Calculated properties

When BiCdSe<sub>2</sub>I (C2/m, monoclinic) is calculated with r2SCAN+rVV10, the average atomic basin volume of bismuth from Bader analysis is 25.4 Å3, the average atomic basin volume of cadmium from Bader analysis is 18.2 Å3, the average atomic basin volume of selenium from Bader analysis is 30.4 Å3 and the average atomic basin volume of iodine from Bader analysis is 41.2 Å3.
When CaIn<sub>2</sub>Se<sub>4</sub> (Cmcm, orthorhombic) is calculated with r2SCAN+rVV10, the avg. Bader charge (Ca) is 1.51 e, the avg. Bader charge (In) is 1.25 e and the avg. Bader charge (Se) is -1.00 e.